First-principles data

(100)-oriented Ca3IrZn2 surface (space group Pnma, No. 62) by GGA-PBEsol -> E_vac − EF 3.07 eV
Pr3UN4 (space group P2/c, No. 13) by r²SCAN+rVV10 -> density 9.01 g cm⁻³, formation energy with respect to competing phases 6 meV per atom, density of states at the Fermi energy 0.32 per eV per atom